Crystal	System	Theory	Remark	Binding energy (positive if bound) relative to a free N atom (charge +2 before and after) [eV]
V_O with added N near the a-SiO2/a-InGaZnO4 interface	3.1 Å deep in a-InGaZnO4, measured from interface 2	HSE06	one site in one model; a lower structure may be missing; not checked against measurements	2.13